[r2SCAN+rVV10//rev-vdW-DF2] CHCHO on the (101̄5) surface of ruthenium (remark: the same calculation in rev-vdW-DF2 missed its lab check): formation energy (against CH4(g), H2O(g) and H2(g)) = 1.60 eV
[DFT-r2SCAN] substitutional N at the O site in low-density amorphous InGaZnO₄ (ρ = 5.24 g/cm³), O site originally coordinated by two Ga (1.80, 1.87 Å) and one Zn (1.95 Å), Fermi level at the CBM, referenced to ½N₂ and ½O₂ (remark: a learned potential made the glass; not checked against measurements, and a related check on crystals missed; one site in one model): formation energy (charge -1) = 4.25 eV
[rev-vdW-DF2] H adatom on the Mo(110) surface with an initial F areal density of 7.1 nm⁻², 1.12 nm² surface supercell (remark: this method missed its lab check on clean surfaces): formation energy (against H2(g)) = -0.45 eV, change in adsorption energy from the clean surface (positive if weaker) = 0.26 eV
[optB88-vdW//rev-vdW-DF2] CH₃CH on the (211) surface of rhodium (remark: the same calculation in rev-vdW-DF2 missed its lab check): formation energy (against CH4(g) and H2(g)) = 0.94 eV